- tetragonal AlB4N5 (space group I-4), pressure: 2 GPa: GFN1-xTB (tight binding) calculated band gap 4.88 eV
- B19 TiPt, under uniaxial strain of +4.5% in the [001] direction: HSE12s+SOC calculated band gap 0.00 eV
- monoclinic AlGa3P2Sb2 (space group C2), biaxially strained by -1% in the (100) plane: DFT-HSE06 calculated band gap 1.71 eV
- tetragonal BaPt2Ga2 (space group I4/mmm), at the lattice parameters of BaAu2Ga2: vdW-DF2 calculated band gap 0.00 eV
- trigonal HgMg3Se3Te (space group P3m1), biaxially strained by -1.2% in the (11-20) plane: B3LYP+SOC calculated band gap 1.26 eV
- YPdCdGe2 (space group I-4m2): DFT-HSE06 calculated band gap 0.00 eV
- monoclinic NbPtPd4 (space group P2/m): AM05 calculated band gap 0.00 eV
- rhombohedral Te2As2S (space group R-3m), pressure: 1 GPa: DFT (LDA) calculated band gap 0.36 eV
- Nb3VO10 (space group Pm): DD-r²SCANH calculated band gap 3.80 eV
- tetragonal YRuZnSi2 (space group I-4m2): DFT-PBEsol calculated band gap 0.00 eV
- orthorhombic K3Na6AsP2 (space group Immm): DFT-HSE06 calculated band gap 1.56 eV
- triclinic Zn2Hf2S5O (space group P1): DFT-HSE06 calculated band gap 2.50 eV